Computed values

r2SCAN shifted to the HSE06 gap gives LiYO2 [Pnma] a direct absorption edge (α = 1 μm⁻¹) of 6.55 eV, a calculated excess of the optical onset over the energy gap of 0.20 eV, a direct absorption edge (α = 10 μm⁻¹) of 6.90 eV, a coefficient of direct absorption for 589 nm light of 0.00 per μm and a limiting efficiency of a 0.5-micrometre-thick solar cell based on the direct absorption spectrum of 0.0 %.
r2SCAN+rVV10 shifted to the HSE06 gap gives C24H24Cl6Cu2N4O8 [P-1] a direct absorption edge (α = 1 μm⁻¹) of 4.30 eV, a calculated excess of the optical onset over the energy gap of 0.49 eV, a direct absorption edge (α = 10 μm⁻¹) of 4.97 eV, a coefficient of direct absorption for 589 nm light of 0.00 per μm and a limiting efficiency of a 0.5-micrometre-thick solar cell based on the direct absorption spectrum of 0.0 %.
r2SCAN shifted to the HSE06 gap predicts that Pb(OH)2 [Cm] has a direct absorption edge (α = 1 μm⁻¹) of 3.75 eV, a calculated excess of the optical onset over the energy gap of 0.39 eV, a direct absorption edge (α = 10 μm⁻¹) of 4.06 eV, a coefficient of direct absorption for 589 nm light of 0.00 per μm and a limiting efficiency of a 0.5-micrometre-thick solar cell based on the direct absorption spectrum of 0.3 %.
r2SCAN shifted to the HSE06 gap predicts that RbBe4(BO3)3 [Pnma] has a direct absorption edge (α = 1 μm⁻¹) of 7.57 eV, a calculated excess of the optical onset over the energy gap of 0.56 eV, a direct absorption edge (α = 10 μm⁻¹) of 8.84 eV, a coefficient of direct absorption for 589 nm light of 0.00 per μm and a limiting efficiency of a 0.5-micrometre-thick solar cell based on the direct absorption spectrum of 0.0 %.
r2SCAN+rVV10 shifted to the HSE06 gap gives K2Zn2CrSe4 [C2/m] a direct absorption edge (α = 1 μm⁻¹) of 3.77 eV, a calculated excess of the optical onset over the energy gap of 0.74 eV, a direct absorption edge (α = 10 μm⁻¹) of 4.24 eV, a coefficient of direct absorption for 589 nm light of 0.00 per μm and a limiting efficiency of a 0.5-micrometre-thick solar cell based on the direct absorption spectrum of 0.8 %.
r2SCAN+rVV10 shifted to the HSE06 gap gives C14H15ClN2O2S [P-1] a direct absorption edge (α = 1 μm⁻¹) of 3.86 eV, a calculated excess of the optical onset over the energy gap of 0.09 eV, a direct absorption edge (α = 10 μm⁻¹) of 3.87 eV, a coefficient of direct absorption for 589 nm light of 0.00 per μm and a limiting efficiency of a 0.5-micrometre-thick solar cell based on the direct absorption spectrum of 0.1 %.
r2SCAN shifted to the HSE06 gap gives KCmMo2O8 [I-4] a direct absorption edge (α = 1 μm⁻¹) of 4.94 eV, a calculated excess of the optical onset over the energy gap of 0.21 eV, a direct absorption edge (α = 10 μm⁻¹) of 5.20 eV, a coefficient of direct absorption for 589 nm light of 0.00 per μm and a limiting efficiency of a 0.5-micrometre-thick solar cell based on the direct absorption spectrum of 0.0 %.
r2SCAN+U shifted to the HSE06 gap predicts that TlBe2WF8 [R-3] has a direct absorption edge (α = 1 μm⁻¹) of 4.92 eV, a calculated excess of the optical onset over the energy gap of 1.37 eV, a direct absorption edge (α = 10 μm⁻¹) of 6.13 eV, a coefficient of direct absorption for 589 nm light of 0.00 per μm and a limiting efficiency of a 0.5-micrometre-thick solar cell based on the direct absorption spectrum of 0.0 %.
r2SCAN shifted to the HSE06 gap gives BeP2O6 [P21/c] a direct absorption edge (α = 1 μm⁻¹) of 8.99 eV, a calculated excess of the optical onset over the energy gap of 0.78 eV, a direct absorption edge (α = 10 μm⁻¹) of 9.97 eV, a coefficient of direct absorption for 589 nm light of 0.00 per μm and a limiting efficiency of a 0.5-micrometre-thick solar cell based on the direct absorption spectrum of 0.0 %.
r2SCAN+U shifted to the HSE06 gap predicts that KTi(SO4)2·H2O [P21/m] has a direct absorption edge (α = 1 μm⁻¹) of 5.21 eV, a calculated excess of the optical onset over the energy gap of 2.03 eV, a direct absorption edge (α = 10 μm⁻¹) of 5.56 eV, a coefficient of direct absorption for 589 nm light of 0.00 per μm and a limiting efficiency of a 0.5-micrometre-thick solar cell based on the direct absorption spectrum of 0.5 %.
r2SCAN+rVV10 shifted to the HSE06 gap gives orthorhombic SiS2 a direct absorption edge (α = 1 μm⁻¹) of 4.59 eV, a calculated excess of the optical onset over the energy gap of 0.74 eV, a direct absorption edge (α = 10 μm⁻¹) of 5.16 eV, a coefficient of direct absorption for 589 nm light of 0.00 per μm and a limiting efficiency of a 0.5-micrometre-thick solar cell based on the direct absorption spectrum of 0.0 %.
r2SCAN shifted to the HSE06 gap+SOC gives CsTl2LaCl6 [R3] a direct absorption edge (α = 1 μm⁻¹) of 5.23 eV, a calculated excess of the optical onset over the energy gap of 0.31 eV, a direct absorption edge (α = 10 μm⁻¹) of 5.28 eV, a coefficient of direct absorption for 589 nm light of 0.00 per μm and a limiting efficiency of a 0.5-micrometre-thick solar cell based on the direct absorption spectrum of 0.0 %.
r2SCAN+U shifted to the HSE06 gap gives CoAlF6 [P-1] a direct absorption edge (α = 1 μm⁻¹) of 4.00 eV, a calculated excess of the optical onset over the energy gap of 0.04 eV, a direct absorption edge (α = 10 μm⁻¹) of 4.64 eV, a coefficient of direct absorption for 589 nm light of 0.00 per μm and a limiting efficiency of a 0.5-micrometre-thick solar cell based on the direct absorption spectrum of 0.0 %.
r2SCAN shifted to the HSE06 gap predicts that Na5Li3Cl8 [R-3m] has a direct absorption edge (α = 1 μm⁻¹) of 6.86 eV, a calculated excess of the optical onset over the energy gap of 0.01 eV, a direct absorption edge (α = 10 μm⁻¹) of 7.43 eV, a coefficient of direct absorption for 589 nm light of 0.00 per μm and a limiting efficiency of a 0.5-micrometre-thick solar cell based on the direct absorption spectrum of 0.0 %.
r2SCAN shifted to the HSE06 gap gives K3PH6 [Cmc21] a direct absorption edge (α = 1 μm⁻¹) of 4.03 eV, a calculated excess of the optical onset over the energy gap of 0.32 eV, a direct absorption edge (α = 10 μm⁻¹) of 4.48 eV, a coefficient of direct absorption for 589 nm light of 0.00 per μm and a limiting efficiency of a 0.5-micrometre-thick solar cell based on the direct absorption spectrum of 0.0 %.
r2SCAN shifted to the HSE06 gap gives Li3CuB3O7 [P-1] a direct absorption edge (α = 1 μm⁻¹) of 4.54 eV, a calculated excess of the optical onset over the energy gap of 0.02 eV, a direct absorption edge (α = 10 μm⁻¹) of 4.54 eV, a coefficient of direct absorption for 589 nm light of 0.00 per μm and a limiting efficiency of a 0.5-micrometre-thick solar cell based on the direct absorption spectrum of 0.0 %.